Calculated properties

r²SCAN run on LiOsPb2O6 (space group Fm-3m) finished: volume = 12 Å³ per atom